Simulation summary

Calculations on a (10-10) slab of Sc2Pd3Al (P-3m1) (11.7 Å thin film) with r2SCAN-L yield a work function of 3.78 eV. Calculations on CoNi3In12 (Amm2) with r2SCAN yield an average distance between Ni and its 9 nearest neighbours of 2.703 Å. Calculations on Zn on the In site (ZnIn) (next to 4 As) in In5As3S3 (Pm) (substitution level 1/15) with r2SCAN+D3(BJ) (remark: doubtful) yield a net spin magnetic moment per cell of 0.347 Bohr magnetons and a largest single-site spin moment (m_max) of 0.068 Bohr magnetons. With PET-MAD-S 1.6 (machine-learned potential), we obtain for a neutral missing Al atom (VAl) (site 1 of 3) in ordered In0.25Al0.75As (P-4m2) (32-site supercell, all Δμ = 0 relative to the elemental phases) a defect formation enthalpy ΔHf of 4.29 eV. Calculations on VW3O8 (Immm) with HSE06 (remark: doubtful: it includes the strain energy of another functional's geometry) yield a ΔHf of -2.10 eV per atom. With vdW-DF2, we obtain for a (100) slab of Mg4NiO5 (C2/m) (8.6 Å thin film) a work function of 4.48 eV. Calculations on a neutral missing Ca atom (VCa) in Ca4Mg (I4/m) (25-atom simulation cell, Ca-rich chemical potentials) with r2SCAN+D3(BJ)-ATM yield a defect formation enthalpy ΔHf of 1.19 eV. With HSE06+D3, we obtain for YAsS4 (P-1) a cell volume per atom of 25.3 A^3/atom.